First-principles data

According to DFT-PBEsol, the (010) face of NiPdSi2 (No. 26) (5.8 Å thick film) has a work function of 4.4 eV.
At the DFT-PBE level, a (0001)-oriented slab of niobium disilicide (NbSi2) (thickness ≈ 9 Å, Cr substituted for the outermost Nb) shows a work function of 4.5 eV.
According to PW91, the (110) face of ordered Hf0.5Ti0.5Si2 (No. 22) (8.5 Å thick film) has a work function of 4.1 eV.
According to DFT-PBEsol, the (10-10) face of AuPdSn2 (No. 164) (10.8 Å thick film) has a work function of 4.3 eV.